Bi₂Se₃O₁₀(100) grown on Y₃GaO₆(110) by r²SCAN+rVV10 => ideal work of separation 0.68 J m⁻², shortest film–substrate distance 1.83 angstrom, interfacial dipole energy 2.03 eV
TiSe₂(0001) grown on Nb₃Te₄(11-20) by r²SCAN+rVV10 => ideal work of separation 0.30 J m⁻², shortest film–substrate distance 2.69 angstrom, ΔΦ (TiSe₂ relative to Nb₃Te₄) 1.05 eV